Calculated properties

According to HSE06 on r2SCAN geometries, an excess Rh atom in non-crystalline Al2O3 (charge: 0, configurational average over supercells) (remark: not checked against measurements; a learned potential made the glass) has a migration barrier over 10 Å from the lowest-energy site of 2.42 eV.
At the r²SCAN level, H_i in a-InGaZnO4 (quench rate 270 K/ps) (EF at CBM, ½H2 as reference state, 168-atom structure no. 2) (remark: a learned potential made the glass; the activation energy is too high, to judge by measurements) shows an E_f + Em (lowest formation energy, long-range migration barrier), q = +1 of 0.16 eV.
At the ωB97M-V/SMD//B3LYP-D4 level, Ga–O bond cleavage in Ga(OH)F(H2O)-OGa(OH)2(H2O) (a cluster model of Ga2O3) by HCl in aqueous solution (with 3 extra waters treated explicitly, 1 mol L⁻¹ preassembled etchant, metal first coordinates the incoming group) (remark: this method missed its lab check; the change with temperature is unreliable; the metal has fewer neighbors than in many solids, so may react far more easily than its film; the metal may hold too few waters; ωB97M-V's barriers on metals are below measured ones; forms with a further bridge, which can be much lower, were left out) shows an overall free-energy barrier ΔG‡ (80 °C, largest climb from the reactants or any earlier minimum) of 42.4 kJ mol⁻¹ and a log₁₀(k_TST/s⁻¹) per bond (80 °C, [preassociated etchant] = 1 M) of 6.6.
At the r²SCAN level, a P dopant on an Al site in alpha-Al2O3 (spin magnetic moments of 0 and 1 μB in charge states -2 and -3, respectively) (remark: one charge is never the lowest (negative U); this method missed its lab check) shows a transition level ε(-3/-2) measured from the VBM of 6.45 eV and a transition level ε(-3/-2) measured down from the CBM of 0.71 eV.
At the RPBE//r2SCAN+rVV10 level, the reaction HBr(g) → Br(surface) + 1/2 H2(g) on Br adsorbed on clean Ge(100)-p(2×2) with tilted dimers, 12.5 atoms/nm² (1.28 nm^2 surface supercell) (remark: r2SCAN+rVV10 missed its lab check on metals; a rebuilt layer, which a real surface needn't reach) shows an average reaction energy from zero to this coverage of -0.47 eV.
According to HSE06+rVV10 on r2SCAN+rVV10 geometries, one Mg atom on free-standing graphene with a six-atom hole (one ring) whose 6 rim atoms are replaced by O (remark: not checked against measurements) has a through-plane migration barrier across the sheet from the landing site of 0.42 eV.
According to rev-vdW-DF2, the band of the O-H stretch of hydrogen-bonded OH bonded to Si (the higher in wavenumber of 2 such; one mode per cell) at the reacting site after the step O-H* + SiMe2(NMe2)2 → O-SiMe(NMe2)2* + CH4 on hydroxylated α-cristobalite SiO2(101) (single silanols, 4.9 OH/nm²) (supercell cross-section 1.6 nm²) (remark: not checked against measurements; the product may have lower forms) has an absolute IR intensity A per cell (E-field perpendicular to the surface) of 0.6 km/mol.
At the r2SCAN + defect scattering theory level, P on Cu's site in Cu (Fm-3m) shows a specific residual resistivity (dilute limit) of 6.75 μΩ cm per at.%.
At the GGA-PBEsol level, magnesium-doped wurtzite ZnO (58.3% of cation sites) (stress-free, single Mg28Zn20O48 special quasirandom structure, collective polarization reversal through the hexagonal-BN-like intermediate) shows a ferroelectric polarization Ps along c, half of the total reversal 2P_s of 79.5 μC cm⁻².
According to r²SCAN, an O vacancy defect in monoclinic ZrO2 (defect charge +2, O site with CN = 3, host d(O–Zr) = 2.05–2.16 Å) (remark: such values missed their lab check, which had only other elements) has an initial-state ΔEB(Zr 3d), defective minus perfect crystal, for a single atom 2.3 Å from the defect centre (lower signed value of 2 site types there) of 0.38 eV, a mean Zr 3d BE shift vs. defect-free bulk in the initial-state approximation (2 atoms 2.3 Å from the defect centre, higher-valued of 2 groups at this distance) of 0.46 eV, an initial-state shift in Zr 3d core-electron binding energy (ΔCEBE) from its perfect-crystal value, for a single atom 3.6 Å from the defect center of 0.37 eV, an initial-state shift in Zr 3d core-electron binding energy (ΔCEBE) from its perfect-crystal value, for a single atom 4.3 Å from the defect center of 0.53 eV and an initial-state shift in Zr 3d core-electron binding energy (ΔCEBE) from its perfect-crystal value, for a single atom 4.6 Å from the defect center of 0.53 eV.
At the r2SCAN molecular dynamics level, the recoil ejection of F from the surface of hydrogen-terminated silicon (100)-(2×1) with singly capped dimer atoms, modified by adding 0.8 × 10¹⁴ cm⁻² of HF (outermost F coordinated to 1 Si of the surface, one run after a 7.33 eV kick straight out along the normal, lateral cell area 1.18 nm², 0 K) shows a maximum restoring force F_max on F of 3.71 eV/Å, a fluorine height increase Δh at peak force of 0.62 Å, an outgoing angle θ_out measured from the normal as the F gets clear of the surface of 20 °, an in-plane kinetic energy of F on leaving the surface of 0.13 eV, an Ek(slab) when the F gets clear of the surface of 0.41 eV and a maximum atomic displacement in the slab as the F atom clears the surface of 1.68 Å.
According to scalar-relativistic CCSD(T), a pair of neutral O and P atoms in vacuum (lowest electronic state found, relative to the separated-atom limit) (remark: not checked against measurements) has an interaction energy at a separation of 0.8 Å of 68.33 eV, an interaction energy at a separation of 0.9 Å of 34.51 eV, an interaction energy at a separation of 1 Å of 15.00 eV, an interaction energy at a separation of 1.1 Å of 4.116 eV, an interaction energy at a separation of 1.2 Å of -1.707 eV and an interaction energy at a separation of 1.3 Å of -4.577 eV.